{"formula": "PtSr4BO3N", "sg": "Imm2", "case": "(001) slab", "xc": "r²SCAN+rVV10", "remark": "perhaps lowered by a distortion", "surface energy [J/m²]": 0.7}